HSEsol+SOC predicts that potassium silver oxide (KAgO2) (space group C2/c) has a volume per atom of 19.2 Å³ per atom.

r2SCANh predicts that GeSi11 (space group Pmm2) has a calculated Eg of 1.20 eV.

SevenNet-0 (machine-learned potential) gives BaAsBS4 (space group C2/m) a lowest zone-center optical phonon frequency (negative if imaginary) of -54.08 1/cm.

DFT-PBEsol gives the Mg-Hf-Ir-Ga compound MgHfIrGa (space group F-43m) a directionally averaged hole effective mass (harmonic mean) of 0.537 m₀, an arithmetic mean of the Voigt and Reuss shear moduli of 53.08 GPa, a Hill Young's modulus EH of 143.2 GPa, a second-order elastic constant C11 of 180.4 GPa and a second-order elastic constant C12 of 146.7 GPa.

hybrid DFT (HSE06) gives Ti2AlN (space group C2/m) a volume per atom of 13.0 Å³ per atom.

DFT-PBEsol predicts that the Hf-Zr-Rh-Cu compound Hf5ZrRh4Cu2 (space group I4/mmm) has an electronic DOS in a window of about ±0.4 eV centered on the Fermi energy of 0.771 states/eV per atom, a max. Γ phonon freq. (computed cell) of 188.9 1/cm and a mixing enthalpy with respect to P4/mmm Hf3Rh2Cu and P4/mmm Zr3Rh2Cu of 5.890 meV/atom.

HISS gives AlAgSiSe4 (space group I-4) a calculated Eg of 3.36 eV.

DFT (r2SCAN) gives KMg2Cd2P3 (space group R-3m) a volume per atom of 23.8 Å³ per atom.

DFT (r2SCAN) predicts that lithium niobite (NbLiO2) (+2.4% (11-20) biaxial strain, out-of-plane dimension fixed) has a nearest-neighbor distance averaged over all atoms of 2.144 angstrom, a shortest Nb–neighbor distance in the first coordination shell of 2.145 angstrom and a longest Nb bond length in the first coordination shell of 2.168 angstrom.

DFT (r2SCAN) gives SrPdH4 (space group Immm) (+4.5% shear strain between [001] and [100]) a nearest-neighbor distance averaged over all atoms of 1.804 angstrom, a shortest H–neighbor distance in the first coordination shell of 1.632 angstrom and a longest H bond length in the first coordination shell of 1.632 angstrom.

HSE06+BSE gives thortveitite-type Y2Si2O7 a ground-state direct-exciton binding energy of 0.660 eV and a n(589 nm) with excitonic effects of 1.810. When Y2Si2O7 (phase not stated) is measured, the refractive index is 1.738 (at 589 nm, middle principal value).

SCAN gives barium ruthenium arsenide (BaRuAs) (space group P4/nmm) (biaxially strained by +2% in the (001) plane) an electronic DOS in a window of about ±0.2 eV centered on the Fermi energy of 0.599 states/eV per atom.

rMS-RPBEl predicts that TlMgAsCl6 (space group P312) has an E_f of -1.07 eV/atom.

HSE03 gives palladium sulfide (Pd4S) (space group P-42_1c) (+3.6% [100] uniaxial strain) an electronic DOS in a window of about ±0.2 eV centered on the Fermi energy of 0.398 states/eV per atom, a strain-induced change in total energy of 6.376 meV/atom and a uniaxial tensile stress (negative in compression) of 3.777 GPa.

rVV10 predicts that CdGe2Cl6 (space group C2/m) (remark: without LO-TO splitting) has a highest optical phonon frequency at Γ of 238 1/cm.

r2SCAN+D3(BJ) gives aluminum vanadium oxide (AlVO4) (space group C2/m) a volume per atom of 10.5 Å³ per atom.

SevenNet-0 (machine-learned potential) predicts that the Ca-Sc-Cu-Pb compound CaScCu2Pb2 (space group P-3m1) (biaxially strained by +1% in the (0001) plane) (remark: without LO-TO splitting) has a highest optical phonon frequency at Γ of 163 1/cm.

r2SCAN+D3(BJ) predicts that GaInSSe2 (space group Cc) (biaxially strained by -1.5% in the (010) plane) (remark: without LO-TO splitting) has a highest optical phonon frequency at Γ of 386 1/cm.

hybrid DFT (HSE06) gives lithium tantalum niobium oxide (Li2TaNbO4) (space group P-3m1) (2/2 superlattice) a calculated Eg of 2.29 eV.

DFT-PBEsol gives barium lead strontium oxide (BaPb2SrO4) (space group P4/mmm) a volume per atom of 18.0 Å³ per atom.

DFT (r2SCAN) predicts that the Ca-Eu-Sn compound CaEuSn4 (space group P2/m) has a volume per atom of 30.9 Å³ per atom.

DFT (r2SCAN) gives indium gallium aluminum nitride (InGa3Al2N6) (space group Cm) a directionally averaged hole effective mass (harmonic mean) of 0.529 m₀.

PET-OMat-S (machine-learned potential) predicts that vanadium palladium nitride (V2PdN) (space group R-3m) has an E_f of -0.75 eV/atom.

MACE-MPA-0 (machine-learned potential) predicts that indium gallium arsenide (InGaAs2) (space group Cm) (remark: without LO-TO splitting) has a highest optical phonon frequency at Γ of 235 1/cm.